EV93 predicts that ilmenite nickel titanium trioxide [R-3] (remark: not the ground state) has a theoretical widest gap near the Fermi level of 1.374 eV and a theoretical gap between filled and empty levels of 1.374 eV.

DFT-r2SCAN gives the (001) surface of Nb2VC2 [C2/m] (5.5 Å film) a work function of 3.26 eV.

DFT-PBEsol gives Pt4Rh3Ru2(100) [C2/m] (16.4 Å film) a surface energy of 3.12 J/m2.

DFT-r2SCAN gives Al2GeS(110) [I-42d] (5.9 Å film) a work function of 5.04 eV.

mBEEF gives a (010) slab of Pt5Cr (about 12 Å thick) a magnetic moment of 0.49 μB/atom.

SevenNet-0 (machine-learned potential) predicts that Ta2NbGe2 [P4/mbm] has a formation energy of -0.37 eV/atom.

DFT-PBEsol gives MoRbTeO6 [P312] a bulk modulus of 48 GPa.

MGGAC gives an isolated sheet of Al2S2Se [C2/m] (1 layer) (remark: doubtful) an ionization potential of 6.53 eV.

DFT-HSE06 gives a rhenium substitutional on molybdenum in MoVC [P3m1] (25% Re) a density of states within about 0.4 eV of the Fermi level of 0.370 states/eV per atom.

DFT-PBEsol gives an iron substitutional on nickel in Ni2PtCo [P4/mmm] (25% Fe) a lattice constant a of 3.619 Å, a lattice constant c of 3.605 Å, a mean distance from the doped site to its 12 nearest neighbours of 2.556 Å and a change in volume per atom of 0.820 %.

DFT-HSE06 gives the (101) surface of BaMn2Ge2 [I4/mmm] (7.7 Å film) a theoretical band gap of 0.00 eV.

GAM predicts that an arsenic substitutional on antimony (next to 1 Co, 1 Rh and 2 Sb) in Co3RhSb12 [R-3] (1 in 24) has a substitution energy of 0.13 eV.

DFT-HSE06 predicts that In4MnMgSe5S3 [P1] has a magnetic moment of 0.36 μB/atom.

DFT-PBEsol gives GdNaSe2 [R-3m] a formation energy of -1.71 eV/atom.

DFT-PBEsol gives CdZnHfMg [Pmmm] a theoretical band gap of 0.00 eV.

HISS predicts that Zn2Ba(110) [Imma] (8.4 Å film) has a density of states within about 0.2 eV of the Fermi level of 0.628 states/eV per atom.

DFT-r2SCAN predicts that a zirconium substitutional on titanium (next to 8 Rh and 4 Ti) in AuRh2Ti3 [P4/mmm] (1 in 12) has a lattice constant a of 2.958 Å, a lattice constant c of 10.80 Å, a mean distance from the doped site to its 12 nearest neighbours of 2.807 Å and a change in volume per atom of 1.422 %.

DFT-PBEsol predicts that A15 AuTa3 [Pm-3n] has a density of states within about 0.4 eV of the Fermi level of 1.117 states/eV per atom.

rev-vdW-DF2 predicts that an arsenic substitutional on silicon (8-fold site) in Hf5Si4 [P6_3/mcm] (6.25% As) has a density of states within about 0.4 eV of the Fermi level of 0.406 states/eV per atom.

DFT-HSE06 predicts that a neutral interstitial hydrogen atom in NaCl-type lanthanum monoantimonide (32-atom cell) has a density of states within about 0.4 eV of the Fermi level of 0.217 states/eV per atom.

DFT-r2SCAN gives In2SbTe(110) [P4/mmm] (9.1 Å film) (remark: doubtful) a work function of 4.37 eV.

DFT-HSE06 predicts that a neutral C vacancy (site 1 of 2) in Y8C4Bi [C2/m] (26-atom cell) has a density of states within about 0.4 eV of the Fermi level of 0.637 states/eV per atom.

DFT-HSE06 predicts that the (010) surface of Co4PdNi [Amm2] (7.6 Å film) has a theoretical band gap of 0.00 eV.

DFT-HSE06 predicts that Pt substituting for Ag (site 1 of 2) in Ag2SiS3 [Cc] (1 in 12) (remark: doubtful) has a theoretical widest gap near the Fermi level of 1.288 eV.